{"formula": "In4Te2SeS", "sg": "R3m, No. 160", "case": "Si atom occupying an In lattice site (site 1 of 4), substitution level 1/16", "xc": "PET-OMat-S+D3(BJ) (machine-learned potential)", "substitution energy [eV]": 0.9}
{"formula": "Pt3S2Se2Te2", "sg": "P3m1, No. 156", "case": "N atom occupying a S lattice site (site 2 of 2), substitution level 1/8", "xc": "optB88-vdW", "remark": "doubtful: it includes the strain energy of another functional's geometry", "substitution energy [eV]": 3.4}
{"formula": "hexagonal CrSi2", "case": "Br atom occupying a Si lattice site, substitution level 1/18", "xc": "PET-OMat-S (machine-learned potential)", "substitution energy [eV]": 4.9}
{"formula": "La5InAl4", "sg": "P4/mmm, No. 123", "case": "Zn atom occupying an Al lattice site (site 2 of 2), substitution level 1/16", "xc": "GGA-PBEsol", "substitution energy [eV]": 0.1}
{"formula": "BaSi2", "sg": "P4332, No. 212", "case": "Mg atom occupying a Si lattice site, substitution level 1/16", "xc": "optPBE-vdW", "remark": "doubtful: it includes the strain energy of another functional's geometry", "substitution energy [eV]": 0.4}
{"formula": "Sn2Ge5Si5", "sg": "P-4m2", "case": "Sb substituting for Sn, 1 in 4", "xc": "SCAN", "remark": "doubtful: it includes the strain energy of another functional's geometry", "substitution energy [eV]": 0.8}
{"formula": "Ti5Ta3N4", "sg": "P4mm", "case": "Nb substituting for Ti (site 1 of 5), 1 in 20", "xc": "HSE", "substitution energy [eV]": 0.3}
{"formula": "VRu2Si", "sg": "P4/mmm", "case": "Mo substituting for V, 1 in 8", "xc": "GGA-PBEsol", "substitution energy [eV]": 1.8}
{"formula": "Y2TeSe", "sg": "P63/mmc", "case": "P substituting for Se, 1 in 8", "xc": "HSE", "substitution energy [eV]": -0.4}
{"formula": "ZrTiTe4", "sg": "P2/m, No. 10", "case": "Fe atom occupying a Ti lattice site, substitution level 1/4", "xc": "PET-OMat-S (machine-learned potential)", "remark": "doubtful: it includes the strain energy of another functional's geometry", "substitution energy [eV]": 2.6}
{"formula": "Co2AlSi2", "sg": "P-3m1, No. 164", "case": "Ge atom occupying a Co lattice site, substitution level 1/12", "xc": "SevenNet-0 (machine-learned potential)", "substitution energy [eV]": 2.6}
{"formula": "NiAgCu2In8", "sg": "C222, No. 21", "case": "Li atom occupying a Cu lattice site (next to 8 In and 2 Ni), substitution level 1/6", "xc": "HSE", "remark": "doubtful: it includes the strain energy of another functional's geometry", "substitution energy [eV]": -0.3}
{"formula": "Co2HfSi2", "sg": "I4/mmm", "case": "Bi substituting for Si, 1 in 10", "xc": "mBEEF", "remark": "doubtful: it includes the strain energy of another functional's geometry", "substitution energy [eV]": 3.9}
{"formula": "TiCu3Zn4", "sg": "P4/mmm, No. 123", "case": "Li atom occupying a Cu lattice site (site 3 of 3), substitution level 1/12", "xc": "PET-OMat-S (machine-learned potential)", "substitution energy [eV]": -0.5}
{"formula": "NaBC", "sg": "P-6m2", "case": "Ga substituting for B, 1 in 12", "xc": "r²SCAN", "remark": "doubtful", "substitution energy [eV]": 2.7}
{"formula": "MgCd6ZnSe8", "sg": "P-42m, No. 111", "case": "Sb atom occupying a Se lattice site (next to 3 Cd and 1 Mg), substitution level 1/16", "xc": "rev-vdW-DF2", "remark": "doubtful: it includes the strain energy of another functional's geometry", "substitution energy [eV]": 2.3}